DFT results

Within r2SCAN, Cs2CuAlBr6 in Fm-3m (remark: doubtful) is found to have a directionally averaged hole effective mass (harmonic mean) of 1.164 m0.
Within LDA, MoSeTe in P-6m2 (P-6m2 ordered phase, 7% dissimilar pairs) (remark: doubtful: the gap is so narrow that the bands may be inverted) is found to have a directionally averaged hole effective mass (harmonic mean) of 0.993 m0.
CsRbNaScF6 in P4_2/mmc was studied in rev-vdW-DF2 (remark: doubtful), where its directionally averaged hole effective mass (harmonic mean) equals 7.204 m0 and its maximum phonon frequency at Γ (simulation cell) equals 498.2 cm^-1.
Within PBE, BaCaSn2O6 in Fm-3m (remark: doubtful) is found to have a directionally averaged hole effective mass (harmonic mean) of 1.022 m0.
ordered Ga0.5Al0.5N in P3m1 was studied in r2SCAN, where its directionally averaged hole effective mass (harmonic mean) equals 0.701 m0.
Within PBE, Ge3SiO8 in Immm (-2.4% uniaxial strain along [100]) is found to have a directionally averaged hole effective mass (harmonic mean) of 1.375 m0, an energy difference ΔE with respect to the unstrained lattice of 7.676 meV per atom and a uniaxial stress (+ tensile, − compressive) of -11.17 GPa.
Within PBE, ordered Ge0.25Si0.75O2 in C2/m (+1% (100) biaxial strain, out-of-plane dimension fixed) is found to have a directionally averaged hole effective mass (harmonic mean) of 1.317 m0 and an average in-plane stress (tensile positive) of 6.439 GPa.
YAl3N4 in P3m1 (on the lattice of ScAl3N4) was studied in r2SCAN, where its directionally averaged hole effective mass (harmonic mean) equals 0.760 m0.
Pb5Zr3Ti2O15 in R3m was studied in LDA (remark: doubtful), where its directionally averaged hole effective mass (harmonic mean) equals 0.745 m0.
Within PBE, SiSnGe2O8 in Cmmm is found to have a directionally averaged hole effective mass (harmonic mean) of 1.553 m0.
Ge3N4 in P31c (-2.4% (0001) biaxial strain) was studied in PBEsol (remark: doubtful), where its directionally averaged hole effective mass (harmonic mean) equals 1.492 m0.
SnTeSeO8 in P3m1 (cell parameters taken from SnMoTeO8) was studied in PBE+D3(BJ) (remark: doubtful), where its directionally averaged hole effective mass (harmonic mean) equals 4.667 m0.
NaLuS2 in R-3m (+1.2% shear strain between [1-100] and [11-20]) was studied in PBE, where its directionally averaged hole effective mass (harmonic mean) equals 0.609 m0, its energy difference ΔE with respect to the unstrained lattice equals 0.414 meV per atom and its shear stress equals 0.500 GPa.
Within vdW-DF-cx, InScO3 in P3m1 (+2.4% (11-20) biaxial strain, out-of-plane dimension fixed) (remark: doubtful) is found to have a directionally averaged hole effective mass (harmonic mean) of 0.859 m0.
ordered Ga1.5Al0.5O3 in Cm was studied in PBEsol, where its directionally averaged hole effective mass (harmonic mean) equals 3.382 m0.
Within LDA, BaSrTi2O6 in Pmm2 is found to have a directionally averaged hole effective mass (harmonic mean) of 1.180 m0.
Within PBEsol, ScYAl2O6 in Imm2 is found to have a directionally averaged hole effective mass (harmonic mean) of 1.144 m0.
Ba2SrZr3O9 in Amm2 was studied in vdW-DF-cx (remark: doubtful), where its directionally averaged hole effective mass (harmonic mean) equals 1.244 m0.
Within LDA, an ultrathin sheet of SnBiSbTe4 is found to have a directionally averaged hole effective mass (harmonic mean) of 0.452 m0.
Y2ScAlO6 in I4/m was studied in PBE (remark: doubtful), where its directionally averaged hole effective mass (harmonic mean) equals 1.072 m0.
Within PBEsol, MgZnSe2 in R-3m (remark: doubtful: the gap is so narrow that the bands may be inverted) is found to have a directionally averaged hole effective mass (harmonic mean) of 0.558 m0.
YLu2ScO6 in R3 (-1% (11-20) biaxial strain) was studied in r2SCAN (remark: doubtful), where its directionally averaged hole effective mass (harmonic mean) equals 1.251 m0.
Li2TiTeO6 in R3 was studied in LDA (remark: doubtful), where its directionally averaged hole effective mass (harmonic mean) equals 2.264 m0.
RbGaO2 in Fd-3m was studied in r2SCAN (remark: doubtful), where its directionally averaged hole effective mass (harmonic mean) equals 2.735 m0.
SnSiO4 in P-3m1 was studied in r2SCAN (remark: doubtful), where its directionally averaged hole effective mass (harmonic mean) equals 2.342 m0.
Within PBEsol, Ba2WTeO8 in I-4 (remark: doubtful) is found to have a directionally averaged hole effective mass (harmonic mean) of 3.340 m0.
AgHgAsS3 in Cc (-1% (001) biaxial strain) was studied in PBE+D3, where its directionally averaged hole effective mass (harmonic mean) equals 1.090 m0.
ordered W0.5Mo0.5O3 in Pmn2_1 was studied in rev-vdW-DF2, where its directionally averaged hole effective mass (harmonic mean) equals 1.850 m0.
Within rev-vdW-DF2, ordered Sn0.75Ge0.25O in C2/m (pressure: 6 GPa) (remark: doubtful) is found to have a directionally averaged hole effective mass (harmonic mean) of 1.459 m0.
Within PBEsol, Ag6AsPS6 in R3 is found to have a directionally averaged hole effective mass (harmonic mean) of 0.515 m0.
Within PBE+D3, Zn2STe in R3m (+0.8% biaxial strain in the (0001) plane) is found to have a directionally averaged hole effective mass (harmonic mean) of 0.189 m0, an energy difference ΔE with respect to the unstrained lattice of 1.110 meV per atom and an average in-plane stress (tensile positive) of 0.913 GPa.
rhombohedral perovskite RbGeI3 (-1.5% (10-10) biaxial strain) was studied in rSCAN (remark: doubtful: the k-mesh, or the interpolation on it, may be too coarse), where its directionally averaged hole effective mass (harmonic mean) equals 0.148 m0 and its energy difference ΔE with respect to the unstrained lattice equals -11.28 meV per atom.